Calculated properties

1. Ag3 Cl6 Sc1 (R-3, rhombohedral): r2SCAN hole mass (in the ab plane) 2.2 m_e, hole mass (along c) 5.7 m_e
2. Ag1 La2 Zn7 (P-4m2, tetragonal): r2SCAN nearest neighbours (Zn–Zn) 2.45 Å, nearest neighbours (Ag–Zn) 2.58 Å, nearest neighbours (La–Zn) 3.32 Å
3. F1 Ge4 Na5 Nd4 O16 (I-4, tetragonal): r2SCAN hole mass (along c) 4.6 m_e
4. Co1 Si2 Ti2 (C2/m, monoclinic): r2SCAN (remark: metallic, and in good metals electrons carry most of the heat) bulk over shear modulus 1.68, longitudinal sound speed 7.69 km/s, transverse sound speed 4.43 km/s, mean sound speed 4.92 km/s, Debye temperature 611 K, minimum lattice thermal conductivity 1.6 W/(m K)